First-principles data

According to PET-OMAD-S (machine-learned potential), TiZrO₄ [P-4m2, no. 115] has a mean atomic volume of 10.4 Å³ per atom. At the revPBE level, SnPbSi6 [R3m] shows a mean atomic volume of 24.7 Å³ per atom.